Task: estimate the r2SCAN meta-GGA result for Ti3O (space group P312).
Answer: elongation of the equilibrium shape 1, flatness of the equilibrium shape 1.07, share of the equilibrium shape on its main form of face 50 %, mean surface energy of the equilibrium shape 2.083 J/m², formation energy of a 5 nm particle -1.294 eV per atom and sphericity of the equilibrium shape 0.93